Simulation summary

According to r²SCAN, a (100)-oriented surface of SrSnP (P4/nmm) (6.5 Å slab) has a work function Φ of 3.32 eV.
According to r²SCAN+rVV10, a neutral Nb vacancy (site 2 of 4) in Nb4WCN4 (P3m1) (40-atom cell, from the pure elements) (remark: doubtful: it includes the strain energy of another functional's geometry) has a ΔE_f of 4.06 eV.
At the GGA-PBE level, the (001) surface of FeNiSi2 (P21) (4.5 Å film) (remark: doubtful) shows a nearest-neighbor distance averaged over all atoms of 2.291 angstrom, a film thickness (nucleus to nucleus) of 2.755 angstrom and a shortest interatomic contact of 2.265 angstrom.
According to GGA-PBE, In3Al3As2PBi3 (Cm) has a S-wave velocity of the polycrystalline material of 2.040 km s⁻¹ and a Debye temperature from elastic constants of 215.9 K.
According to GGA-PBE, Ti2Ru3RhAl2 (I-4m2) has a unit-cell parameter a of 4.293 angstrom and a c-axis lattice parameter of 12.21 angstrom.
According to MACE-MPA-0 (machine-learned potential), a neutral Ba vacancy in Ba2TiSnO6 (Fm-3m) (30-atom supercell, referenced to the pure elements) has a ΔE_f of 8.00 eV.
At the LAK level, Hf3Zr3Si2O16 (F222) (remark: doubtful: it includes the strain energy of another functional's geometry) shows an enthalpy of formation of -3.63 eV/atom.
Experimentally, MgO (Fm-3m) has a surface energy of 1.2 J/m² (experimental). At the MACE-MPA-0 (machine-learned potential) level, a (110)-oriented surface of magnesium monoxide (7.5 Å slab) shows a surface energy γ of 2.06 J/m².